Calculated properties

We ran SevenNet-l3i5 (machine-learned potential) on Ag₂LaAs₂ (P-3m1) and found that its E_f is -0.6 eV atom⁻¹.
When Mo2SSeTe2 (R3m) (+2.4% biaxial strain in the (0001) plane, other dimensions held) is calculated with r2SCAN+rVV10, the lowest zone-center optical phonon frequency (negative if imaginary) is 23.72 cm-1.
We ran hybrid DFT (HSE06) on BaMg₂Sb₂ (P-3m1) and found that its theoretical bandgap energy is 1.4 eV.
When MgPb₄Te₃SSe (Cm) is calculated with DFT (PBEsol), the longitudinal wave velocity of the polycrystalline aggregate is 3.242 km s⁻¹, the S-wave velocity of the polycrystalline material is 1.785 km s⁻¹ and the θD from the mean sound velocity is 192.4 K.
We ran DFT (r2SCAN) on Ge₄MgSSe₄ (R3m) (remark: without LO-TO splitting) and found that its highest phonon wavenumber at q = 0 (without LO–TO splitting) is 329 cm-1.
We ran DFT (r2SCAN) on PdCu₄Bi (F-43m) (constrained to the PdCu₄Sb lattice) and found that its lowest zone-center optical phonon frequency (negative if imaginary) is 73.59 cm-1.
We ran DFT (PBEsol) on CaCuGa₂Ge (I4mm) and found that its ρ0 × λ (∥ c) is 54.53 10⁻¹⁶ Ω m².
When Bi2Se5 (Fdd2) is calculated with DFT (r2SCAN) (remark: doubtful), the mean electronic dielectric constant ε∞ is 8.757 and the direction-averaged n(0) is 2.959.
When HfNiCuAl (F-43m) is calculated with DFT (PBEsol), the bulk modulus is 162 GPa.
We ran hybrid DFT (HSE06) on Lu₂O₂Se (P-3m1) and found that its theoretical bandgap energy is 3.0 eV.
We ran hybrid DFT (HSE06) on Ru (Pm-3n) and found that its theoretical bandgap energy is 0.0 eV. In the lab, Ru (hexagonal, P63/mmc) shows a band gap of 0 eV (a metal, no gap).
We ran MACE-MPA-0 (machine-learned potential) on Cu₂CdGeSe₃Te (Cm) and found that its volume per atom is 25 Å3/atom.